DFT results

1. InNbO3 [R3m]: DFT (r2SCAN) energy of formation -2.18 eV per atom
2. gallium mononitride (GaN): G0W0@r2SCAN (with r2SCAN's spin-orbit coupling added) computed least direct gap by G0W0 with spin-orbit coupling 3.50 eV, computed excess of the least direct gap over the band gap by G0W0 with spin-orbit coupling 0.00 eV